Computed values

InGa5As6 (P31m), -1.5% axial strain in the [11-20] direction; HSE06 hybrid DFT; atomic volume 23.6 Å3/atom